First-principles data

At the r2SCAN+rVV10 + harmonic transition-state theory on rescaled rev-vdW-DF2 geometries and vibrations level, inward diffusion of O at the Ru(10-11) surface (the most weakly bound atom of an adsorbed layer of 4.5 O atoms/nm² (3 per cell), with the others left on the surface, from its most stable site on the surface to that up to 2.15 Å deep) (remark: not checked against measurements) shows a lg(k/s⁻¹) at 200 °C of -20.2, a lg(k/s⁻¹) at 300 °C of -14.5 and a lg(k/s⁻¹) at 400 °C of -10.5.

At the r2SCAN+rVV10 + harmonic transition-state theory on rescaled rev-vdW-DF2 geometries and vibrations level, diffusion of subsurface F toward the Mo(111) surface (F coverage 1.9 nm⁻², lowest-energy subsurface site (depth ≤ 2.15 Å) → lowest-energy adsorption site) (remark: not checked against measurements) shows a lg(k/s⁻¹) at 200 °C of 2.8, a lg(k/s⁻¹) at 300 °C of 4.5 and a lg(k/s⁻¹) at 400 °C of 5.7.

At the r2SCAN+rVV10 + harmonic transition-state theory on rescaled rev-vdW-DF2 geometries and vibrations level, N out-diffusion at the Al-terminated (110) face of γ-TiAl (indices of the four-atom cell, 1.5 N atoms/nm², from its most stable site up to 2.15 Å deep to that on the surface) (remark: not checked against measurements; the slab may have a lower magnetic state) shows a lg(k/s⁻¹) at 200 °C of -8.7, a lg(k/s⁻¹) at 300 °C of -4.9 and a lg(k/s⁻¹) at 400 °C of -2.2.

According to BEEF-vdW + harmonic transition-state theory on rescaled rev-vdW-DF2 geometries and vibrations, N in-diffusion at Rh(211) (stepped surface) (1.4 nitrogen atoms nm⁻², surface to subsurface (depth ≤ 2.15 Å), most stable site in each region) (remark: the same calculation in rev-vdW-DF2 missed its lab check) has a lg(k/s⁻¹) at 200 °C of -2.5, a lg(k/s⁻¹) at 300 °C of 0.2 and a lg(k/s⁻¹) at 400 °C of 2.1.